Simulation summary

Formula  Symmetry  System  Theory  Calculated band-gap energy [eV]
orthorhombic In$_{3}$GaAs$_{2}$Sb$_{2}$  Pmm2  -1.5% biaxial strain in the (001) plane  GAM  0.0
monoclinic Nb$_{2}$PtNi  P2$_{1}$/m  -  mBEEF  0.0
Ni5Si  Cmmm  +1.6% biaxial strain in the (001) plane, other dimensions held  PBEsol  0.0
trigonal Co$_{3}$Zn$_{2}$Sn  P$\bar{3}$m1  -  LDA  0.0
Hf2VIn  P4/mmm  +1% biaxial strain in the (001) plane, other dimensions held  PBEsol  0.0
tetragonal Co$_{3}$GeO$_{4}$  I$\bar{4}$2m  -  HSE06  0.0
rhombohedral CaMgAg$_{3}$AuIn$_{2}$  R$\bar{3}$m  -  PBEsol  0.0
orthorhombic Al$_{5}$Sb$_{3}$Te$_{3}$  Pmm2  +1.5% biaxial strain in the (001) plane, other dimensions held  r²SCAN  1.1